Simulation summary

Compound; Space group; Case; Functional; Remark; Largest single-site spin moment (m_max) [Bohr magnetons]
MgMnBi₂S₄Br₂; C2/m; (010) face, 7.8 Å thick film; HISS; not the ground state; 4.586
ZrVO₄; C2/m; -; r2SCAN; -; 0.794